DFT results

At the CHGNet 0.3.0 (machine-learned potential) level, HgZnSSe (space group R3m) (under uniaxial strain of +2% in the [0001] direction) shows a volume of 25.4 Å^3/atom.